## Al4CoNi3 [P4/mmm, #123]
PBEsol results
density of states within about 0.4 eV of the Fermi level: 0.512 states/eV per atom
spin polarisation near the Fermi level: -2.24 %
largest spin moment on one atom: 0.449 μB

## Mn2O8SSe [Amm2, #38]
MS2 results
net moment: 0.83 μB/atom